Calculated properties

[SevenNet-l3i5 (machine-learned potential)] Cs3KBr4 (#229) (remark: doubtful: the cell and its end members may not have kept one structure): energy of mixing from KBr and CsBr in the Pm-3m structure = 14.19 meV/atom